Computed values

InGa3Te10 in #8
functional: HSE06+D3(BJ)
calculated bandgap: 1.18 eV